Calculated properties

Task: estimate the a collision-limit estimate on ωB97M(2)//PBE0-D3(BJ) result for the gas-phase reaction SnH3(iPr) → SnH3 + iPr (remark: not checked against measurements).
Answer: log₁₀ of the upper-bound high-pressure-limit rate coefficient in s⁻¹ at 200 °C -10.0, log₁₀ of the upper-bound high-pressure-limit rate coefficient in s⁻¹ at 300 °C -5.0 and log₁₀ of the upper-bound high-pressure-limit rate coefficient in s⁻¹ at 400 °C -1.5

Q: What does a collision-limit estimate on ωB97M-V//PBE0-D3(BJ) give for the gas-phase reaction TiCl3(hmds) → TiCl3 + hmds (hmds: bis(trimethylsilyl)amido) (remark: not checked against measurements; unsure, as CCSD(T) disagrees)?
A: The log₁₀ of the upper-bound high-pressure-limit rate coefficient in s⁻¹ at 200 °C is -17.1, the log₁₀ of the upper-bound high-pressure-limit rate coefficient in s⁻¹ at 300 °C is -10.5 and the log₁₀ of the upper-bound high-pressure-limit rate coefficient in s⁻¹ at 400 °C is -5.9.

Task: estimate the a collision-limit estimate on r2SCAN-D4//PBE0-D3(BJ) result for the gas-phase reaction SeH(OEt) → SeH + OEt (remark: not checked against measurements).
Answer: log₁₀ of the upper-bound high-pressure-limit rate coefficient in s⁻¹ at 200 °C -3.6, log₁₀ of the upper-bound high-pressure-limit rate coefficient in s⁻¹ at 300 °C 0.2 and log₁₀ of the upper-bound high-pressure-limit rate coefficient in s⁻¹ at 400 °C 2.8

Task: estimate the a collision-limit estimate on r2SCAN-D4//PBE0-D3(BJ) result for the gas-phase reaction Hf(MeCp)(OEt)3 → Hf(MeCp)(OEt)2 + OEt (remark: not checked against measurements).
Answer: log₁₀ of the upper-bound high-pressure-limit rate coefficient in s⁻¹ at 200 °C -28.7, log₁₀ of the upper-bound high-pressure-limit rate coefficient in s⁻¹ at 300 °C -20.1 and log₁₀ of the upper-bound high-pressure-limit rate coefficient in s⁻¹ at 400 °C -14.1

Task: estimate the a collision-limit estimate on ωB97M(2)//PBE0-D3(BJ) result for the gas-phase reaction [GaF]2 → 2 GaF (remark: not checked against measurements).
Answer: log₁₀ of the upper-bound high-pressure-limit rate coefficient in s⁻¹ at 200 °C 7.0, log₁₀ of the upper-bound high-pressure-limit rate coefficient in s⁻¹ at 300 °C 8.6 and log₁₀ of the upper-bound high-pressure-limit rate coefficient in s⁻¹ at 400 °C 9.7

Q: What does a collision-limit estimate on ωB97M-V//PBE0-D3(BJ) give for the gas-phase reaction W(C2H4)(CO)5 → W(CO)5 + C2H4 (remark: not checked against measurements)?
A: The log₁₀ of the upper-bound high-pressure-limit rate coefficient in s⁻¹ at 200 °C is 2.3, the log₁₀ of the upper-bound high-pressure-limit rate coefficient in s⁻¹ at 300 °C is 5.1 and the log₁₀ of the upper-bound high-pressure-limit rate coefficient in s⁻¹ at 400 °C is 7.0.

Task: estimate the a collision-limit estimate on r2SCAN-D4//PBE0-D3(BJ) result for the gas-phase reaction Li(nacnac) → Li + nacnac (nacnac: N,N'-dimethyl-2,4-pentanediiminato) (remark: not checked against measurements).
Answer: log₁₀ of the upper-bound high-pressure-limit rate coefficient in s⁻¹ at 200 °C -23.7, log₁₀ of the upper-bound high-pressure-limit rate coefficient in s⁻¹ at 300 °C -16.5 and log₁₀ of the upper-bound high-pressure-limit rate coefficient in s⁻¹ at 400 °C -11.5

Q: What does a collision-limit estimate on PBE0-D3(BJ) give for the gas-phase reaction SnCl2(NMe2)2 → SnCl2(NMe2) + NMe2 (remark: not checked against measurements)?
A: The log₁₀ of the upper-bound high-pressure-limit rate coefficient in s⁻¹ at 200 °C is -0.7, the log₁₀ of the upper-bound high-pressure-limit rate coefficient in s⁻¹ at 300 °C is 3.0 and the log₁₀ of the upper-bound high-pressure-limit rate coefficient in s⁻¹ at 400 °C is 5.7.